Calculated properties

compound, symmetry, case, functional, remark, result
Y4SiSe3, I4/mmm, "neutral Si vacancy defect, 32-atom cell, from the pure elements", OFR2, doubtful: it includes the strain energy of another functional's geometry, formation energy 2.84 eV
AlInO2, I4mm, -, B3PW91, -, volume 15.1 Å³ per atom
SrAu2SnSeS3, P1, -, PET-MAD-S 1.6 (machine-learned potential), -, bulk modulus 25 GPa
CaGeO3 perovskite, Pnma, "(001) surface, 5.3 Å film", DFT (LDA), -, calculated band gap 2.50 eV
(100) Ba2ThS6 surface, P42/nmc, 5.5 Å film, DFT-PBEsol, -, electron affinity 2.93 eV
Ba4P2O, Cmce, -, DFT-r2SCAN, -, volume 31.9 Å³ per atom
(100) Ti2Mo2N3 surface, I4/mmm, 6.3 Å film, DFT-r2SCAN, -, mean distance to the nearest neighbour 2.039 Å; distance between the film's outermost nuclei 4.424 Å; shortest distance between two atoms 1.974 Å
LiZnCl3, C2/m, "2D sheet, 2 layers", MACE-MPA-0+D3(BJ) (machine-learned potential), -, cleavage energy 0.20 J/m²
(100) K2NiF4-type Ba2SnO4 surface, -, 6.2 Å film, DFT-HSE06, -, ionization energy 4.68 eV
Hf3VC2As2, P3m1, -, DFT-r2SCAN, -, density of states within about 0.4 eV of the Fermi level 0.433 states/eV per atom
Y2GaTe, C2/c, -, DFT-PBEsol, -, density of states within about 0.4 eV of the Fermi level 0.600 states/eV per atom
K4ZnSb2, R-3m, -, DFT-PBEsol, -, lowest optical phonon at the zone centre (negative if imaginary) 25.15 cm⁻¹
MgAlGaSnAs4, I-4, -, mTASK, -, hole mass (harmonic mean over directions) 0.261 m_e
SrSi7P10, P1, "substitutional Ge on the P site (site 3 of 10), 1 in 20", DFT-r2SCAN, -, net spin moment of the cell 1 μB; largest spin moment on one atom 0.246 μB
KGdPdO3, C2/m, "neutral O vacancy (next to 1 Pd), 36-atom cell, from the pure elements", DFT-r2SCAN, doubtful: it includes the strain energy of another functional's geometry, formation energy 3.55 eV
rock salt CdSe, -, "substitutional Ru on the Cd site, 3.7% Ru", DFT-r2SCAN, -, calculated gap between filled and empty levels 0.000 eV
TiHf4NbC6, P3m1, "substitutional Zr on the Hf site (site 1 of 4), 1 in 16", r2SCAN+SOC, -, substitution energy 0.22 eV
AgAlTe2, I-42d, "substitutional Sn on the Te site, 1 in 16", DFT-r2SCAN, -, substitution energy 2.28 eV
Cr3Fe2Al6, Immm, -, PBEsol+DMFT, -, largest lasting moment of a d shell in the paramagnet 3.223 μB; largest instantaneous moment of a d shell 3.488 μB
Fe2PtPdSi2, P4mm, "Os substituting for Fe, 1 in 8", DFT-PBEsol, -, density of states within about 0.4 eV of the Fermi level 0.655 states/eV per atom; spin polarisation near the Fermi level -57.37 %; net spin moment of the cell 13.39 μB; largest spin moment on one atom 1.904 μB
(10-10) NiAs-type CoS surface, -, 8.6 Å film, DFT-HSE06, doubtful: it includes the strain energy of another functional's geometry, surface energy 0.63 J/m²
Cu3Sn, I4/mmm, "neutral Cu vacancy defect (site 1 of 2), 32-atom cell, Sn-rich", DFT-PBEsol, doubtful, formation energy 0.22 eV
Pt2B, P63/mmc, "substitutional Ga on the Pt site, 1 in 16", DFT-r2SCAN, -, density of states within about 0.4 eV of the Fermi level 0.382 states/eV per atom
Sc6BiO12, R-3, "neutral interstitial Bi, 38-atom cell, from the pure elements", rMS-RPBEl, doubtful: it includes the strain energy of another functional's geometry, formation energy 1.62 eV